Simulation summary

amorphous SiO2 with 4.1 OH per nm², HfI4 adsorbed on a full inhibitor layer of butylphosphonic acid (bound by BuPO3H2 + OH* → PC4H10O3* + H2O; 3.4 per nm²), less one molecule per cell,, 1.45 nm² cell / transition-state theory on rev-vdW-DF2//r2SCAN+rVV10 (remark: not checked against measurements; one patch of a glass that a learned potential made; the slab has a lower form; with estimated vibrations) / Arrhenius activation energy of molecular desorption at 250 °C: 1.85 eV / log10(k_des/s⁻¹) for molecular desorption at 150 °C: -4.1 / log10(k_des/s⁻¹) for molecular desorption at 250 °C: 0.1 / log10(k_des/s⁻¹) for molecular desorption at 350 °C: 3.0
clean Ru(0001) surface, RuO4 adsorbed on a full inhibitor layer of pyridine (bound by pyridine → pyridine*; 2.5 per nm²), 1.57 nm² cell / transition-state theory on rev-vdW-DF2//r2SCAN+rVV10 (remark: not checked against measurements; with estimated vibrations) / Arrhenius activation energy of molecular desorption at 250 °C: 2.31 eV / log10(k_des/s⁻¹) for molecular desorption at 150 °C: -9.8 / log10(k_des/s⁻¹) for molecular desorption at 250 °C: -4.5 / log10(k_des/s⁻¹) for molecular desorption at 350 °C: -0.9
clean Mo(110) surface, tetrakis(dimethylamido)hafnium adsorbed on a full inhibitor layer of acetic acid (bound by AcOH → C2H3O* + O* + ½ H2; 3.9 per nm²), 1.54 nm² cell / transition-state theory on optB88-vdW//r2SCAN+rVV10 (remark: not checked against measurements; with estimated vibrations) / Arrhenius activation energy of molecular desorption at 250 °C: 0.97 eV / log10(k_des/s⁻¹) for molecular desorption at 150 °C: 7.6 / log10(k_des/s⁻¹) for molecular desorption at 250 °C: 9.8 / log10(k_des/s⁻¹) for molecular desorption at 350 °C: 11.3
clean Cu(111) surface, bis(cyclopentadienyl)ruthenium adsorbed on a full inhibitor layer of pyridine (bound by pyridine → C5H4N* + ½ H2; 4.7 per nm²), 1.48 nm² cell / transition-state theory on rev-vdW-DF2//r2SCAN+rVV10 (remark: not checked against measurements; with estimated vibrations) / Arrhenius activation energy of molecular desorption at 250 °C: 0.40 eV / log10(k_des/s⁻¹) for molecular desorption at 150 °C: 11.5 / log10(k_des/s⁻¹) for molecular desorption at 250 °C: 12.4 / log10(k_des/s⁻¹) for molecular desorption at 350 °C: 13.0